Simulation summary

GGA-PBEsol run on CuAlCr4S8 [F-43m, cubic], biaxial ε_∥ = +2%, (111) plane finished: net spin moment = 0.85 μB per atom
WC run on CoCu [P4/mmm, tetragonal] finished: net spin moment = 0.84 μB per atom
GGA-PBEsol run on L12 Fe3Ge finished: net spin moment = 1.56 μB per atom; vs experiment: saturation moment per atom = 1.65 μB (cubic L1_2 (ε1), 0 K)
DFT-LDA run on PtNi [R-3m] finished: net spin moment = 0.48 μB per atom; vs experiment: PtNi (disordered, Fm-3m): saturation moment per atom = 0.25 μB (disordered, vibrating sample magnetometer)
GGA-PBE run on ZrMnAuIn [P4mm, tetragonal], biaxial ε_∥ = +2%, (110) plane finished: net spin moment = 0.74 μB per atom
r²SCAN run on TiTe2 [Pa-3], on the lattice of HfTe2 finished: net spin moment = 0.67 μB per atom
r²SCAN run on Li4Mn5Sn3O16 [Cm] finished: net spin moment = 0.68 μB per atom
GGA-PBE run on Fe2CoNi [Pmm2, orthorhombic] finished: net spin moment = 1.74 μB per atom
r²SCAN run on MnFe3B4 [Pm, monoclinic] finished: net spin moment = 0.94 μB per atom
GGA-PBEsol run on FeCoB2 [P21/m, monoclinic], uniaxial strain ∥ [100]: +3% finished: net spin moment = 0.25 μB per atom
SCAN run on CrAl3O6 [R3, rhombohedral], 3 GPa finished: net spin moment = 0.30 μB per atom
GGA-PBE run on Fe3TlS3 [P63/m, hexagonal] finished: net spin moment = 0.86 μB per atom
DFT-LDA run on iron monoantimonide [P63/mmc, hexagonal], AFM, alternating (10-10) planes finished: net spin moment = 0.00 μB per atom
SCAN run on Pb2TiTaO6 [P4/mmm] (remark: doubtful) finished: net spin moment = 0.07 μB per atom
r²SCAN run on Li2MgFeF7 [Ima2, orthorhombic] finished: net spin moment = 0.46 μB per atom
AM05 run on calcite-type iron(III) borate (remark: not the ground state) finished: net spin moment = 0.93 μB per atom